Computed values

* calcium iron cobalt silicide Ca₂Fe₃CoSi₄ in C222, no. 21: DFT (r2SCAN) (remark: doubtful) density 4.471 g/cm³, mean distance to the nearest neighbour 2.456 Å, lattice constant a 5.526 Å, lattice constant b 10.19 Å, lattice constant c 5.524 Å, mean distance from Fe to its 4 nearest neighbours 2.351 Å
* Cd₂Zn₃S₄Te in R3m, no. 160: DFT (r2SCAN) density 4.797 g/cm³, mean distance to the nearest neighbour 2.415 Å, lattice constant a 4.015 Å, lattice constant c 50.34 Å, mean distance from the Cd site to its first shell of neighbours 2.607 Å
* ZrSnBr8 in P2: HSE06+D3 density 4.053 g/cm³, mean distance to the nearest neighbour 2.545 Å, lattice constant a 6.601 Å, lattice constant b 8.044 Å, lattice constant c 6.864 Å, β of the conventional cell 107.3 °
* Pb4ZnTeSe4 in I4/m: DFT (r2SCAN) density 7.776 g/cm³, mean distance to the nearest neighbour 2.827 Å, lattice constant a 9.654 Å, lattice constant c 6.130 Å, mean distance from the Zn site to its 6 nearest neighbours 2.829 Å
* Cs₂PbSeSO₈ in R3m, no. 160: DFT (r2SCAN) density 5.224 g/cm³, mean distance to the nearest neighbour 1.851 Å, lattice constant a 5.808 Å, mean distance from Se to its 4 nearest neighbours 1.650 Å, mean distance from S to its 4 nearest neighbours 1.489 Å
* hexagonal Na3P in P63/mmc: DFT-PBEsol density 1.798 g/cm³, mean distance to the nearest neighbour 2.870 Å, lattice constant a 4.928 Å, lattice constant c 8.779 Å, mean distance from the Na site to its first shell of neighbours 3.135 Å; vs lab value: density 1.75 g/cm³ (X-ray density), a = 4.98, c = 8.797 Å (Na3As type)
* cesium lithium telluride CsLiTe in Pnma, no. 62: DFT (r2SCAN) density 3.678 g/cm³, mean distance to the nearest neighbour 3.037 Å, lattice constant a 8.945 Å, lattice constant b 4.874 Å, lattice constant c 11.08 Å, mean distance from the Cs site to its 16 nearest neighbours 4.324 Å
* lanthanum rhodium germanide LaRhGe in P4/nmm, no. 129: DFT (r2SCAN) density 7.890 g/cm³, mean distance to the nearest neighbour 2.736 Å, lattice constant a 4.228 Å, lattice constant c 7.403 Å, mean distance from the Rh site to its 4 nearest neighbours 2.544 Å